compound & symmetry & case & theory & remark & result & experiment \\
\hline
VSe & Cmcm, no. 63 & - & PBE0-1/3 & - & maximum site-projected spin moment 2.558 μ_B & - \\
Na2TeF6 & P-31c & - & PET-MAD-S 1.6+D3(BJ) (machine-learned potential) & - & formation energy from the elements -2.6 eV/atom & - \\
IrCu$_{11}$ & P$\bar{6}$2m, no. 189 & - & GGA-PBEsol & - & formation energy from the elements 0.1 eV/atom & - \\
Ag4Sn3Se8 & R-3m & - & r²SCAN & - & unit-cell parameter a 7.954 Å; c-axis lattice parameter 20.51 Å; crystal density 6.293 g/cm³; average nearest-neighbor distance 2.678 Å; minimum first-shell distance around Sn 2.733 Å; distance from tin to the furthest atom in its first coordination sphere 2.770 Å & - \\
HfTe$_2$ & P$\bar{3}$m1, no. 164 & - & r²SCAN & - & electronic density of states near the Fermi level (within about 0.2 eV) 0.135 states/eV per atom & - \\
LuF$_3$ & Pmmn, no. 59 & - & r²SCAN & doubtful & hole eff. mass (directional harmonic avg.) 2.001 mₑ & - \\
H$_4$CrO$_2$Cl$_2$ & C2/m, no. 12 & 120-degree spiral spin configuration & LDA & - & calculated electronic band gap 0.4 eV & - \\
CoPt$_7$ & Fm$\bar{3}$m, no. 225 & - & LDA & doubtful: it includes the strain energy of another functional's geometry & formation energy from the elements 0.0 eV/atom & - \\
Cd$_3$HgTe$_4$ & Pmm2, no. 25 & - & r2SCANh & - & calculated electronic band gap 1.1 eV & Cd0.75Hg0.25Te (alloy, F-43m): optical gap 1.15 eV (film, electrodeposited as x = 0.72, annealed at 300 C with Hg loss, optical absorption) \\
Hf2ZrSe4Te2 & P-3m1 & +1% biaxial strain in the (0001) plane & HSE03 & doubtful: the gap is so narrow that the bands may be crossed or inverted & calculated electronic band gap 0.1 eV & - \\
MnFe3Pt & I4mm & - & GGA-PBEsol & doubtful & electronic density of states near the Fermi level (within about 0.2 eV) 1.117 states/eV per atom & - \\
Sr$_2$HfMoO$_6$ & Fm$\bar{3}$m, no. 225 & with the lattice vectors of Ba$_2$HfMoO$_6$ & AM05 & - & spin polarization near E$_F$ 49.61 %; maximum site-projected spin moment 0.717 μ_B & - \\
MnFe5Pd2 & Pmmm & - & r²SCAN & - & unit-cell parameter a 4.135 Å; lattice parameter b 4.191 Å; c-axis lattice parameter 6.108 Å; crystal density 8.582 g/cm³; average nearest-neighbor distance 2.549 Å & - \\
Ba$_3$ScAl$_2$O$_9$ & P$\bar{3}$m1, no. 164 & - & CHGNet 0.3.0 (machine-learned potential) & without LO-TO splitting & highest phonon wavenumber at q = 0 (without LO–TO splitting) 595 cm-1 & - \\
NbCo$_6$Ti$_5$ & Cmmm, no. 65 & P = 8 GPa & r²SCAN & - & distance from cobalt to the furthest atom in its first coordination sphere 3.060 Å; dilatation ΔV/V -4.293 % & - \\
Pd$_3$Cu$_7$ & C2/m, no. 12 & +2.4% axial strain in the [001] direction & vdW-DF3-opt1 & - & calculated electronic band gap 0.0 eV & - \\
TaNb2 & Cmmm & - & SevenNet-l3i5 (machine-learned potential) & - & formation energy from the elements 0.0 eV/atom & - \\
InGa6N4As3 & R3m & - & r²SCAN & - & mean atomic volume 17 Å³ per atom & - \\
Ti2Ta5 & R-3m & +1% uniaxial strain along [11-20] & EAM (force field) & - & elastic strain energy 0.901 meV/atom; uniaxial normal stress (compression negative) 1.633 GPa & - \\
CH4N2S & P4/nmm & - & SevenNet-0+D3(BJ) (machine-learned potential) & - & elastic stiffness constant C$_{44}$ 11.12 GPa; Poisson's ratio (Hill) 0.292 & - \\
NiO & Fm-3m & +1.6% biaxial strain in the (001) plane & r²SCAN & not the ground state & crystal density 6.608 g/cm³; average nearest-neighbor distance 2.072 Å; minimum first-shell distance around Ni 2.072 Å; distance from nickel to the furthest atom in its first coordination sphere 2.128 Å; out-of-plane strain ε$_⊥$ for the (001) orientation -1.055 % & unstrained NiO (bunsenite, Fm-3m): density 6.67 g/cm³ \\
W$_5$Rh & P4/mmm, no. 123 & with the lattice vectors of Cr$_5$Rh & r²SCAN & - & elastic stiffness constant C$_{33}$ 704.5 GPa; elastic stiffness constant C$_{44}$ 232.2 GPa; Poisson's ratio (Hill) 0.362; longitudinal sound velocity v$_l$ (polycrystalline) 6.201 km s⁻¹; polycrystalline shear wave velocity 2.885 km s⁻¹; θ$_D$ from elastic constants 409.0 K & - \\
α-MoB2 & P6/mmm & +1.5% biaxial strain in the (11-20) plane & optB88-vdW & - & electronic density of states near the Fermi level (within about 0.2 eV) 0.548 states/eV per atom; Fermi-surface average of v$_F$ 5.915 10⁵ m/s; elastic strain energy 7.452 meV/atom; average in-plane stress (σ$_{xx}$ + σ$_{yy}$)/2 (tensile > 0) 8.673 GPa & - \\
Au$_2$GaTe$_3$ & Cc, no. 9 & - & MACE-MPA-0 (machine-learned potential) & without LO-TO splitting & highest phonon wavenumber at q = 0 (without LO–TO splitting) 178 cm-1 & - \\